Simulation summary

## a-SiO2 (4.1 OH/nm²), reaction O-H* + ZrCl4 → O-ZrCl3* + HCl, 1.45 nm² cell, gas at 10 Pa
transition-state theory on optB88-vdW//r2SCAN+rVV10 results
remark: not checked against measurements; one patch of a glass that a learned potential made; the slab has a lower form
−kB d ln k_des/d(1/T) of the gaseous product at 250 °C: 0.41 eV
log10[k_des(product) (s⁻¹)] at 250 °C: 11.7

## amorphous Si3N4 with 4.3 NH2 and 4.3 NH per nm², reaction [C5H7O2]* + Mo(C6H6)2 → [C5H7O2]Mo(C6H6)* + C6H6 at a full inhibitor layer of acetylacetone (enol) (bound by Hacac + NH2* → C5H7O2* + NH3; 3.4 per nm²), 1.16 nm² cell, gas at 10 Pa
transition-state theory on rev-vdW-DF2//r2SCAN+rVV10 results
remark: not checked against measurements; its edge-sharing tetrahedra may be unusually reactive; one patch of a glass that a learned potential made; the slab has a lower form; with estimated vibrations
−kB d ln k_des/d(1/T) of the gaseous product at 250 °C: 0.37 eV
log10[k_des(product) (s⁻¹)] at 250 °C: 12.8

## amorphous HfO2 with 6.7 OH per nm², reaction O-H* + HfCl4 → O-HfCl3* + HCl, 1.19 nm² cell, gas at 10 Pa
transition-state theory on HSE06-D3(BJ)//r2SCAN+rVV10 results
remark: not checked against measurements; one patch of a glass that a learned potential made
−kB d ln k_des/d(1/T) of the gaseous product at 250 °C: 0.15 eV
log10[k_des(product) (s⁻¹)] at 250 °C: 12.8